Crystal, Case, Theory, Remark, Result
Cu substituting for Ni at the coincidence interface of NiAl(110) with Si-terminated 3C-SiC(111), "substituting on the most open Ni site, one solute atom per 1.16 nm², matched at 10:14 surface cells, rotated by 10.9°, SiC strained by 1.4% and -0.6%", r2SCAN, "not checked against measurements; an idealized interface, with no sites tried inside the SiC", impurity segregation energy with respect to a substitutional lattice site in bulk NiAl (negative if bound) -0.23 eV
molybdenum substituting for aluminum at the Σ9 (221)[1-10] symmetric tilt grain boundary in CsCl-type NiAl, "solute on the most highly compressed Al site, 0.74 nm² of boundary per solute atom", r2SCAN, not checked against measurements, impurity segregation energy with respect to a substitutional lattice site in bulk NiAl (negative if bound) -0.58 eV
P replacing Ni at the coincidence interface of NiAl(110) with O-terminated α-quartz SiO2(0001), "solute at an Ni site, 1.3 Å from the interface plane, 1.74 nm² of interface per solute atom, matching 15:8 surface unit cells, rotated 30°, SiO2 at 2.9% and 0.8% strain", r2SCAN, "not checked against measurements; an idealized interface, with no sites tried inside the SiO2; the partner has distorted", impurity segregation energy with respect to a substitutional lattice site in bulk NiAl (negative if bound) -2.73 eV
Ru substituting for Al at the coincidence interface of NiAl(110) with Ru(0001), "one solute atom per 0.93 nm², with Ru strained -0.2% and -2.2% to fit a 8:15 surface-cell match at 30° rotation", RPBE, "not checked against measurements; an idealized interface, with no sites tried inside the Ru", "segregation energy at the most stable site, relative to a substitutional site in bulk NiAl (negative = favorable segregation) -0.25 eV"